Calculated properties

At the LAK level, CInSc<sub>2</sub>Sn (space group P4/mmm) shows a mean density of states in a window of roughly ±0.2 eV centred on E<sub>F</sub> of 0.365 states/eV per atom.

According to SCAN+rVV10, MoTa<sub>4</sub>Zr (space group Amm2) (-1.5% isotropic strain within the (010) plane) has a mean density of states in a window of roughly ±0.2 eV centred on E<sub>F</sub> of 1.303 states/eV per atom.

According to rev-vdW-DF2, Au<sub>2</sub>BaSnSr (space group C2) (Imm2 ordering, 100% unlike pairs) has a mean density of states in a window of roughly ±0.4 eV centred on E<sub>F</sub> of 0.411 states/eV per atom.

According to LDA, AsMnOZn (space group P4/nmm) (spin spiral, turn angle 90°) has a largest on-site spin moment of 3.269 μ_B and an energy relative to the ferromagnetically initialized state of -2.870 meV per Mn atom.